Relaxed structures from a DFT study of CH3Cl adsorbed on Al-terminated D023-ZrAl3(110)

They can include metastable forms and reference structures, such as a clean host or a free molecule. Learned potentials proposed many of the starting structures, and made any amorphous part.

A slab (Al66CClH3Zr18), relaxed in rev-vdW-DF2 with the first 48 atoms held:
89
Lattice="12.1265 0 0 -0.2084 12.1247 0 0 0 25" pbc="T T F"
Al 6.063 0 6
Al 0.993 1.01 6
Al 8.05 2.021 6
Al 2.979 3.031 6
Al 10.036 4.042 6
Al 4.966 5.052 6
Al -0.104 6.062 6
Al 6.952 7.073 6
Al 1.882 8.083 6
Al 8.938 9.094 6
Al 3.869 10.104 6
Al 10.925 11.114 6
Al 3.529 0.505 7.417
Zr 10.662 1.439 7.417
Zr 5.437 2.602 7.417
Al 0.444 3.537 7.417
Al 7.502 4.546 7.417
Zr 2.508 5.481 7.417
Zr 9.41 6.644 7.417
Al 4.416 7.579 7.417
Al 11.474 8.588 7.417
Zr 6.481 9.523 7.417
Zr 1.256 10.685 7.417
Al 8.389 11.62 7.417
Al 6.063 0 8.834
Al 0.993 1.01 8.834
Al 8.05 2.021 8.834
Al 2.979 3.031 8.834
Al 10.036 4.042 8.834
Al 4.966 5.052 8.834
Al -0.104 6.062 8.834
Al 6.952 7.073 8.834
Al 1.882 8.083 8.834
Al 8.938 9.094 8.834
Al 3.869 10.104 8.834
Al 10.925 11.114 8.834
Zr 3.451 0.581 10.25
Al 10.584 1.516 10.25
Al 5.515 2.525 10.25
Zr 0.522 3.46 10.25
Zr 7.423 4.623 10.25
Al 2.43 5.558 10.25
Al 9.488 6.567 10.25
Zr 4.495 7.502 10.25
Zr 11.396 8.665 10.25
Al 6.403 9.599 10.25
Al 1.334 10.608 10.25
Zr 8.467 11.543 10.25
Al 6.064 0.001 11.585
Al 8.05 2.02 11.587
Al 10.04 4.04 11.586
Al -0.103 6.064 11.586
Al 1.882 8.084 11.584
Al 3.867 10.108 11.587
Al 1.005 1.023 11.72
Al 2.965 3.016 11.721
Al 4.975 5.06 11.703
Al 6.946 7.067 11.708
Al 8.954 9.111 11.721
Al 10.911 11.101 11.723
Zr 10.653 1.446 13.049
Zr 9.425 6.635 13.045
Zr 6.471 9.537 13.049
Zr 1.262 10.678 13.048
Zr 5.444 2.597 13.052
Zr 2.504 5.487 13.052
Al 3.465 0.566 13.412
Al 0.506 3.475 13.411
Al 7.431 4.615 13.441
Al 4.489 7.505 13.437
Al 11.411 8.65 13.412
Al 8.451 11.56 13.416
Al 6.061 0.007 14.237
Al 8.05 2.024 14.237
Al 10.037 4.04 14.235
Al -0.099 6.061 14.237
Al 1.883 8.086 14.228
Al 3.865 10.105 14.234
Al 1.002 1.02 14.538
Al 2.967 3.018 14.532
Al 6.972 7.086 14.499
Al 8.953 9.107 14.544
Al 10.913 11.103 14.545
Al 4.959 5.036 14.558
H 2.994 6.539 17.038
H 4.516 7.508 16.993
Cl 4.929 5.181 17.273
C 3.974 6.701 17.499
H 3.898 6.875 18.576

A slab (Al66CClH3Zr18), relaxed in rev-vdW-DF2 with the first 48 atoms held:
89
Lattice="12.1265 0 0 -0.2084 12.1247 0 0 0 25" pbc="T T F"
Al 6.063 0 6
Al 0.993 1.01 6
Al 8.05 2.021 6
Al 2.979 3.031 6
Al 10.036 4.042 6
Al 4.966 5.052 6
Al -0.104 6.062 6
Al 6.952 7.073 6
Al 1.882 8.083 6
Al 8.938 9.094 6
Al 3.869 10.104 6
Al 10.925 11.114 6
Al 3.529 0.505 7.417
Zr 10.662 1.439 7.417
Zr 5.437 2.602 7.417
Al 0.444 3.537 7.417
Al 7.502 4.546 7.417
Zr 2.508 5.481 7.417
Zr 9.41 6.644 7.417
Al 4.416 7.579 7.417
Al 11.474 8.588 7.417
Zr 6.481 9.523 7.417
Zr 1.256 10.685 7.417
Al 8.389 11.62 7.417
Al 6.063 0 8.834
Al 0.993 1.01 8.834
Al 8.05 2.021 8.834
Al 2.979 3.031 8.834
Al 10.036 4.042 8.834
Al 4.966 5.052 8.834
Al -0.104 6.062 8.834
Al 6.952 7.073 8.834
Al 1.882 8.083 8.834
Al 8.938 9.094 8.834
Al 3.869 10.104 8.834
Al 10.925 11.114 8.834
Zr 3.451 0.581 10.25
Al 10.584 1.516 10.25
Al 5.515 2.525 10.25
Zr 0.522 3.46 10.25
Zr 7.423 4.623 10.25
Al 2.43 5.558 10.25
Al 9.488 6.567 10.25
Zr 4.495 7.502 10.25
Zr 11.396 8.665 10.25
Al 6.403 9.599 10.25
Al 1.334 10.608 10.25
Zr 8.467 11.543 10.25
Al 6.064 0.001 11.585
Al 8.05 2.02 11.587
Al 10.04 4.04 11.586
Al -0.102 6.064 11.586
Al 1.882 8.084 11.585
Al 3.867 10.108 11.587
Al 1.005 1.023 11.72
Al 2.965 3.017 11.721
Al 4.975 5.06 11.703
Al 6.946 7.067 11.708
Al 8.954 9.111 11.721
Al 10.911 11.101 11.723
Zr 10.653 1.446 13.049
Zr 9.425 6.635 13.045
Zr 6.471 9.537 13.049
Zr 1.262 10.678 13.048
Zr 5.444 2.598 13.052
Zr 2.504 5.488 13.052
Al 3.465 0.566 13.412
Al 0.506 3.475 13.412
Al 7.431 4.615 13.44
Al 4.489 7.505 13.436
Al 11.411 8.65 13.412
Al 8.451 11.56 13.416
Al 6.061 0.007 14.237
Al 8.05 2.024 14.237
Al 10.037 4.04 14.235
Al -0.099 6.061 14.237
Al 1.883 8.086 14.229
Al 3.865 10.105 14.234
Al 1.002 1.02 14.538
Al 2.967 3.018 14.532
Al 6.972 7.086 14.499
Al 8.953 9.107 14.544
Al 10.913 11.103 14.545
Al 4.959 5.036 14.559
H 4.595 7.522 16.98
H 3.04 6.607 17.052
Cl 4.929 5.184 17.273
C 4.031 6.738 17.499
H 3.975 6.923 18.575

A slab (Al66CClH3Zr18), relaxed in rev-vdW-DF2 with the first 48 atoms held:
89
Lattice="12.1265 0 0 -0.2084 12.1247 0 0 0 25" pbc="T T F"
Al 6.063 0 6
Al 0.993 1.01 6
Al 8.05 2.021 6
Al 2.979 3.031 6
Al 10.036 4.042 6
Al 4.966 5.052 6
Al -0.104 6.062 6
Al 6.952 7.073 6
Al 1.882 8.083 6
Al 8.938 9.094 6
Al 3.869 10.104 6
Al 10.925 11.114 6
Al 3.529 0.505 7.417
Zr 10.662 1.439 7.417
Zr 5.437 2.602 7.417
Al 0.444 3.537 7.417
Al 7.502 4.546 7.417
Zr 2.508 5.481 7.417
Zr 9.41 6.644 7.417
Al 4.416 7.579 7.417
Al 11.474 8.588 7.417
Zr 6.481 9.523 7.417
Zr 1.256 10.685 7.417
Al 8.389 11.62 7.417
Al 6.063 0 8.834
Al 0.993 1.01 8.834
Al 8.05 2.021 8.834
Al 2.979 3.031 8.834
Al 10.036 4.042 8.834
Al 4.966 5.052 8.834
Al -0.104 6.062 8.834
Al 6.952 7.073 8.834
Al 1.882 8.083 8.834
Al 8.938 9.094 8.834
Al 3.869 10.104 8.834
Al 10.925 11.114 8.834
Zr 3.451 0.581 10.25
Al 10.584 1.516 10.25
Al 5.515 2.525 10.25
Zr 0.522 3.46 10.25
Zr 7.423 4.623 10.25
Al 2.43 5.558 10.25
Al 9.488 6.567 10.25
Zr 4.495 7.502 10.25
Zr 11.396 8.665 10.25
Al 6.403 9.599 10.25
Al 1.334 10.608 10.25
Zr 8.467 11.543 10.25
Al 6.064 0.001 11.586
Al 8.049 2.021 11.586
Al 10.035 4.041 11.586
Al 12.021 6.061 11.578
Al 1.882 8.083 11.588
Al 3.87 10.106 11.577
Al 1.006 1.023 11.72
Al 2.966 3.019 11.72
Al 4.977 5.067 11.723
Al 6.939 7.059 11.723
Al 8.953 9.107 11.723
Al 10.913 11.099 11.723
Zr 10.654 1.446 13.048
Zr 5.444 2.597 13.05
Zr 2.495 5.491 13.049
Zr 9.417 6.636 13.05
Zr 6.476 9.531 13.049
Zr 1.27 10.676 13.048
Al 3.465 0.572 13.413
Al 0.507 3.47 13.413
Al 7.436 4.61 13.421
Al 4.471 7.521 13.424
Al 11.424 8.642 13.421
Al 8.454 11.558 13.417
Al 6.066 0.003 14.236
Al 8.05 2.022 14.236
Al 10.033 4.039 14.235
Al 12.018 6.049 14.22
Al 3.878 10.115 14.212
Al 1.884 8.084 14.284
Al 1 1.016 14.543
Al 2.969 3.027 14.545
Al 4.969 5.066 14.547
Al 6.942 7.065 14.546
Al 8.954 9.103 14.549
Al 10.918 11.104 14.545
H 1.585 10.367 16.701
Cl 1.789 8.019 16.998
C 1.725 9.731 17.585
H 2.674 9.944 18.086
H 0.878 9.808 18.272

A slab (Al66CClH3Zr18), relaxed in rev-vdW-DF2 with the first 48 atoms held:
89
Lattice="12.1265 0 0 -0.2084 12.1247 0 0 0 25" pbc="T T F"
Al 6.063 0 6
Al 0.993 1.01 6
Al 8.05 2.021 6
Al 2.979 3.031 6
Al 10.036 4.042 6
Al 4.966 5.052 6
Al -0.104 6.062 6
Al 6.952 7.073 6
Al 1.882 8.083 6
Al 8.938 9.094 6
Al 3.869 10.104 6
Al 10.925 11.114 6
Al 3.529 0.505 7.417
Zr 10.662 1.439 7.417
Zr 5.437 2.602 7.417
Al 0.444 3.537 7.417
Al 7.502 4.546 7.417
Zr 2.508 5.481 7.417
Zr 9.41 6.644 7.417
Al 4.416 7.579 7.417
Al 11.474 8.588 7.417
Zr 6.481 9.523 7.417
Zr 1.256 10.685 7.417
Al 8.389 11.62 7.417
Al 6.063 0 8.834
Al 0.993 1.01 8.834
Al 8.05 2.021 8.834
Al 2.979 3.031 8.834
Al 10.036 4.042 8.834
Al 4.966 5.052 8.834
Al -0.104 6.062 8.834
Al 6.952 7.073 8.834
Al 1.882 8.083 8.834
Al 8.938 9.094 8.834
Al 3.869 10.104 8.834
Al 10.925 11.114 8.834
Zr 3.451 0.581 10.25
Al 10.584 1.516 10.25
Al 5.515 2.525 10.25
Zr 0.522 3.46 10.25
Zr 7.423 4.623 10.25
Al 2.43 5.558 10.25
Al 9.488 6.567 10.25
Zr 4.495 7.502 10.25
Zr 11.396 8.665 10.25
Al 6.403 9.599 10.25
Al 1.334 10.608 10.25
Zr 8.467 11.543 10.25
Al 8.051 2.021 11.585
Al 10.035 4.042 11.587
Al 12.021 6.066 11.586
Al 1.883 8.085 11.586
Al 3.869 10.104 11.585
Al 5.859 12.123 11.587
Al 1.001 1.02 11.703
Al 2.974 3.025 11.707
Al 4.983 5.068 11.721
Al 6.939 7.059 11.723
Al 8.951 9.106 11.72
Al 10.911 11.1 11.721
Zr 5.452 2.592 13.048
Zr 2.499 5.496 13.045
Zr 9.417 6.635 13.049
Zr 6.474 9.529 13.048
Zr 10.658 1.446 13.053
Zr 1.263 10.681 13.051
Al 3.455 0.576 13.435
Al 0.514 3.468 13.44
Al 7.441 4.607 13.416
Al 4.48 7.517 13.412
Al 11.411 8.649 13.412
Al 8.452 11.557 13.412
Al 8.057 2.019 14.237
Al 10.04 4.042 14.237
Al 12.021 6.064 14.235
Al 1.881 8.089 14.237
Al 3.871 10.105 14.229
Al 5.856 12.121 14.234
Al 2.993 3.052 14.498
Al 4.979 5.067 14.544
Al 6.941 7.061 14.545
Al 8.948 9.102 14.538
Al 10.912 11.102 14.533
Al 0.979 1.004 14.559
H 3.486 0.741 16.95
H 2.433 11.274 17.076
Cl 1.141 0.981 17.272
C 2.736 0.157 17.495
H 2.939 0.137 18.569

A slab (Al66CClH3Zr18), relaxed in rev-vdW-DF2 with the first 48 atoms held:
89
Lattice="12.1265 0 0 -0.2084 12.1247 0 0 0 25" pbc="T T F"
Al 6.063 0 6
Al 0.993 1.01 6
Al 8.05 2.021 6
Al 2.979 3.031 6
Al 10.036 4.042 6
Al 4.966 5.052 6
Al -0.104 6.062 6
Al 6.952 7.073 6
Al 1.882 8.083 6
Al 8.938 9.094 6
Al 3.869 10.104 6
Al 10.925 11.114 6
Al 3.529 0.505 7.417
Zr 10.662 1.439 7.417
Zr 5.437 2.602 7.417
Al 0.444 3.537 7.417
Al 7.502 4.546 7.417
Zr 2.508 5.481 7.417
Zr 9.41 6.644 7.417
Al 4.416 7.579 7.417
Al 11.474 8.588 7.417
Zr 6.481 9.523 7.417
Zr 1.256 10.685 7.417
Al 8.389 11.62 7.417
Al 6.063 0 8.834
Al 0.993 1.01 8.834
Al 8.05 2.021 8.834
Al 2.979 3.031 8.834
Al 10.036 4.042 8.834
Al 4.966 5.052 8.834
Al -0.104 6.062 8.834
Al 6.952 7.073 8.834
Al 1.882 8.083 8.834
Al 8.938 9.094 8.834
Al 3.869 10.104 8.834
Al 10.925 11.114 8.834
Zr 3.451 0.581 10.25
Al 10.584 1.516 10.25
Al 5.515 2.525 10.25
Zr 0.522 3.46 10.25
Zr 7.423 4.623 10.25
Al 2.43 5.558 10.25
Al 9.488 6.567 10.25
Zr 4.495 7.502 10.25
Zr 11.396 8.665 10.25
Al 6.403 9.599 10.25
Al 1.334 10.608 10.25
Zr 8.467 11.543 10.25
Al 6.061 -0.001 11.577
Al 8.049 2.021 11.588
Al 10.037 4.043 11.578
Al -0.104 6.063 11.586
Al 1.882 8.084 11.586
Al 3.867 10.103 11.586
Al 1.005 1.024 11.72
Al 2.967 3.018 11.72
Al 4.981 5.064 11.723
Al 6.939 7.059 11.723
Al 8.952 9.107 11.723
Al 10.909 11.103 11.723
Zr 10.652 1.453 13.049
Zr 5.446 2.589 13.048
Zr 2.502 5.49 13.047
Zr 9.418 6.637 13.05
Zr 6.473 9.528 13.049
Zr 1.261 10.679 13.05
Al 3.46 0.568 13.413
Al 0.512 3.476 13.412
Al 7.446 4.597 13.42
Al 4.48 7.516 13.416
Al 11.409 8.653 13.421
Al 8.447 11.568 13.425
Al 10.05 4.046 14.219
Al -0.102 6.066 14.235
Al 1.881 8.084 14.236
Al 3.866 10.102 14.236
Al 5.845 12.117 14.214
Al 8.049 2.021 14.284
Al 0.997 1.022 14.544
Al 2.974 3.025 14.543
Al 4.975 5.061 14.544
Al 6.943 7.059 14.549
Al 8.946 9.105 14.546
Al 10.911 11.112 14.547
H 5.754 2.331 16.665
Cl 8.096 2.137 17.002
C 6.381 2.278 17.564
H 6.155 1.39 18.162
H 6.306 3.195 18.157
